Calculated properties

compound & space group & case & measured & method & remark & result \\
\hline
ScMn3N4 & Pm-3m, #221 & - & - & DFT-r2SCAN & - & total magnetic moment per atom 0.5 Bohr magnetons per atom \\
ZnSrBaTeO6 & R-3, #148 & - & - & r²SCAN+rVV10 & - & crystal density 6.33 g cm⁻³; E_hull (compound itself excluded from the hull) 31 meV per atom; cohesive energy Ec 4.82 eV atom⁻¹ \\
AgCsTeSe2 & C2/m, #12 & - & - & r²SCAN+rVV10 & - & V/N 31 Å3/atom \\
YFe2Si2 & I4/mmm & - & - & DFT-r2SCAN & - & crystal density 5.47 g cm⁻³; E_hull (compound itself excluded from the hull) -33 meV per atom; cohesive energy Ec 5.14 eV atom⁻¹; N(EF) 0.27 per eV per atom \\
ThAl2SrO6 & Fm-3m, #225 & - & - & DFT-r2SCAN & - & crystal density 7.35 g cm⁻³; cohesive energy Ec 6.71 eV atom⁻¹ \\
CsRbS & F-43m & - & - & vdW-DF-cx & - & V/N 41 Å3/atom \\
CoZr3CsP2Se2 & P3m1, #156 & (0001) surface plane, spin-restricted & - & DFT-r2SCAN & - & γ_surf 0.3 J/m2 \\
RePt2 & P63/mmc & - & - & DFT-r2SCAN & - & V/N 15 Å3/atom \\
CuCaSbS3 & Pmn21, #31 & (110) surface plane, slab: large & - & the study of adsorption in HSE06 (starting from r²SCAN+rVV10's structures) & - & CO adsorption energy (HSE06) -0.54 eV \\
Ti2K2O5 & C2/m, #12 & - & - & DFT-r2SCAN & - & incompressibility 69 GPa \\
Al2GaMn & I4/mmm, #139 & - & - & DFT-r2SCAN & - & signed spin polarisation of the current (majority +, minority −) 0.00 %; lowest Drude plasma frequency in any crystal direction 2.82 eV; plasma frequency maximized over polarization directions 4.66 eV; electron mean free path–resistivity product λρ_0 17.2 10⁻¹⁶ Ω m²; resistivity–mean free path product along the most favorable axis 13.8 10⁻¹⁶ Ω m²; worst-axis ρλ product 33.9 10⁻¹⁶ Ω m² \\
Al4PtPd & P4/mmm, #123 & - & - & DFT-r2SCAN & - & incompressibility 130 GPa \\
In2Zn5Cu4Ca & P4/mbm, #127 & (201) surface plane & - & DFT-r2SCAN & - & γ_surf 1.2 J/m2 \\
Ir4Pt3PdNi8O32 & Pmmm, #47 & - & - & DFT-r2SCAN & - & maximum on-site magnetic moment 1.46 μB; μ_0M_s 0.01 T; Fermi-level spin polarization magnitude 16 %; FM stabilisation energy against the most favourable competing order -16 meV per magnetic atom \\
NiPt2Te2 & R-3m & - & - & DFT-r2SCAN & - & V/N 19 Å3/atom \\
SnMg4Ge11Se24 & R3, #146 & - & - & DFT-HSE06 & - & calculated band gap including spin-orbit coupling 0.71 eV \\
Sn3Ti4FeO16 & C2/m, #12 & - & - & r²SCAN+U & - & crystal density 5.38 g cm⁻³ \\
NbLi2NaSi4O12 & C2, #5 & - & - & DFT-r2SCAN & - & percentage area of the main crystallographic form in the equilibrium habit 84 % \\
In32GaBi31O & Pm & - & - & r²SCAN+rVV10 & - & formation energy -0.1 eV atom⁻¹ \\
AgKCsPO4 & Pnma, #62 & - & - & DFT-HSE06 & - & calculated E_gap 4.0 eV \\
Al3InN4 & Cm, #8 & - & - & DFT-HSE06 & - & calculated E_gap 3.5 eV \\
Au3Ba10I17 & P21/m, #11 & (100) surface plane & - & r²SCAN+rVV10 & perhaps lowered by a distortion & γ_surf 0.4 J/m2 \\
Mo2C & Pnnm, #58 & - & Mo2C (cph (L'_3), P63/mmc): density 9.18 g/cm³ (293 K); Mo2C (β, hexagonal, P63/mmc): cohesive energy 7.18 eV per atom (atomization energy from thermochemical data at 298 K) & DFT-r2SCAN & - & crystal density 9.11 g cm⁻³; E_hull (compound itself excluded from the hull) -26 meV per atom; cohesive energy Ec 6.42 eV atom⁻¹; N(EF) 0.56 per eV per atom \\
Ga3RbF8 & P-1, #2 & - & - & DFT-HSE06 & - & calculated E_gap 6.7 eV \\